Simulation summary

SevenNet-0 (machine-learned potential) run on TiNbPt₁₄ (No. 2) (remark: without LO-TO splitting) finished: maximum zone-center phonon frequency (no LO-TO splitting) = 170 cm^-1
PET-OMat-S (machine-learned potential) run on SrIrNiBiSb (No. 129) finished: volume = 22 Å³/atom
r²SCAN run on Ir₇Cd (No. 225), in the unit cell of Ir₇Ga finished: mean distance to the closest neighbouring atom = 2.716 Å, average distance from the Cd site to its 12 nearest neighbors = 2.716 Å
CHGNet 0.3.0 (machine-learned potential) run on MnGaGe (P4/nmm), +1.2% biaxial strain in the (001) plane (remark: doubtful: it relaxed to a cell whose proportions differ from the given one's by over 8%) finished: strain energy = 1.404 meV per atom, ⟨σ_∥⟩ (tension positive) = 1.100 GPa